## Mg5HgS4Se2 (P3m1, #156)
B1WC results
theoretical bandgap: 2.2 eV